At the r2SCAN molecular dynamics level, the recoil ejection of F from the surface of fluorinated m-HfO<sub>2</sub>(-111) slab with F coverage of 18.3 nm⁻² (kick 25° from the outward normal at a random open azimuth to the F atom, which has 1 F-Hf bond to the surface and is outermost, 1.31 nm² cell at 0 K, one trajectory after a recoil of 8.179 eV) shows a F height change z(7.25 fs) − z(0) of 0.56 Å, a F height change z(14.62 fs) − z(0) of 1.04 Å, a F height change z(23.4 fs) − z(0) of 1.51 Å, a F height change z(35.52 fs) − z(0) of 2.06 Å and a F height change z(47.24 fs) − z(0) of 2.53 Å. At the r2SCAN molecular dynamics level, the recoil ejection of F from the surface of ruthenium (0001) (clean starting surface, added fluorine coverage 1.3 nm⁻²) (kick along the outward normal to the F atom, which has 3 F-Ru bonds to the surface and is outermost, 0.76 nm² cell at 0 K, one trajectory after a recoil of 4.323 eV) (remark: the fragment may still share charge with the slab where its flight was stopped) shows a F height change z(8.32 fs) − z(0) of 0.53 Å, a F height change z(18.07 fs) − z(0) of 1.06 Å, a F height change z(27.94 fs) − z(0) of 1.50 Å, a F height change z(42.37 fs) − z(0) of 2.04 Å and a F height change z(58.95 fs) − z(0) of 2.57 Å. At the r2SCAN molecular dynamics level, the recoil ejection of F from the surface of molybdenum (110) (clean starting surface, added fluorine coverage 7.2 nm⁻²) (kick along the outward normal to the F atom, which has 3 F-Mo bonds to the surface and is outermost, 0.84 nm² cell at 0 K, one trajectory after a recoil of 5.733 eV) (remark: may be off, as the trajectory didn't conserve energy well; the fragment may still share charge with the slab where its flight was stopped) shows a F height change z(7.24 fs) − z(0) of 0.54 Å, a F height change z(15.45 fs) − z(0) of 1.07 Å, a F height change z(23.52 fs) − z(0) of 1.51 Å and a F height change z(35.17 fs) − z(0) of 2.04 Å.